{"compound": "Ba2LaRu3O12", "space_group": "C2/m", "method": "r²SCAN", "states at Fermi level [per eV per atom]": 0.36, "unenhanced Sommerfeld coefficient [mJ/(mol K²)]": 15.3}
{"compound": "Au2AgBa6P", "space_group": "R3", "method": "r²SCAN", "states at Fermi level [per eV per atom]": 0.56, "unenhanced Sommerfeld coefficient [mJ/(mol K²)]": 13.2}
{"compound": "Ba6PtS", "space_group": "R-3", "method": "r²SCAN", "states at Fermi level [per eV per atom]": 0.39, "unenhanced Sommerfeld coefficient [mJ/(mol K²)]": 7.36}
{"compound": "IrFeNbMg", "space_group": "F-43m", "method": "r²SCAN", "states at Fermi level [per eV per atom]": 0.52, "unenhanced Sommerfeld coefficient [mJ/(mol K²)]": 4.92}
{"compound": "Zr3C", "space_group": "R-3m", "method": "r²SCAN", "states at Fermi level [per eV per atom]": 0.62, "unenhanced Sommerfeld coefficient [mJ/(mol K²)]": 5.80}
{"compound": "Ba3Sr2Ag2", "space_group": "C2/m", "method": "r²SCAN", "states at Fermi level [per eV per atom]": 0.88, "unenhanced Sommerfeld coefficient [mJ/(mol K²)]": 14.56}
{"compound": "Ba2MgPt", "space_group": "P3m1", "method": "r2SCAN+rVV10", "states at Fermi level [per eV per atom]": 0.15, "unenhanced Sommerfeld coefficient [mJ/(mol K²)]": 1.40}
{"compound": "Ga2MgSr2", "space_group": "P4/mbm", "method": "r²SCAN", "states at Fermi level [per eV per atom]": 0.73, "unenhanced Sommerfeld coefficient [mJ/(mol K²)]": 8.65}
{"compound": "PdFeBa2O6", "space_group": "Fm-3m", "method": "r2SCAN+U", "states at Fermi level [per eV per atom]": 0.50, "unenhanced Sommerfeld coefficient [mJ/(mol K²)]": 11.8}
{"compound": "V4CaO10", "space_group": "Pmm2", "method": "r²SCAN", "states at Fermi level [per eV per atom]": 0.21, "unenhanced Sommerfeld coefficient [mJ/(mol K²)]": 7.7, "density [g/cm³]": 3.48}
{"compound": "ZnSr2Ba", "space_group": "I4/mmm", "method": "r²SCAN", "states at Fermi level [per eV per atom]": 0.68, "unenhanced Sommerfeld coefficient [mJ/(mol K²)]": 6.36}
{"compound": "CuCa2Ba", "space_group": "P4/mmm", "method": "r²SCAN", "states at Fermi level [per eV per atom]": 0.52, "unenhanced Sommerfeld coefficient [mJ/(mol K²)]": 4.92}
{"compound": "Ag2Sr6O", "space_group": "P21/c", "method": "r²SCAN", "states at Fermi level [per eV per atom]": 0.55, "unenhanced Sommerfeld coefficient [mJ/(mol K²)]": 11.79}
{"compound": "Nb2MgSe4", "space_group": "C2/m", "method": "r²SCAN", "states at Fermi level [per eV per atom]": 0.22, "unenhanced Sommerfeld coefficient [mJ/(mol K²)]": 3.71}
{"compound": "InLa2Si", "space_group": "Amm2", "method": "r²SCAN", "states at Fermi level [per eV per atom]": 0.47, "unenhanced Sommerfeld coefficient [mJ/(mol K²)]": 4.40}
{"compound": "Ba6RhO2", "space_group": "P-1", "method": "r2SCAN+rVV10", "states at Fermi level [per eV per atom]": 0.38, "unenhanced Sommerfeld coefficient [mJ/(mol K²)]": 8.01}
{"compound": "CrCeK2Se4", "space_group": "P2/m", "method": "r2SCAN+rVV10", "states at Fermi level [per eV per atom]": 0.54, "unenhanced Sommerfeld coefficient [mJ/(mol K²)]": 10.24}
{"compound": "Zn3Sr5", "space_group": "P4/mmm", "method": "r²SCAN", "states at Fermi level [per eV per atom]": 0.64, "unenhanced Sommerfeld coefficient [mJ/(mol K²)]": 12.00}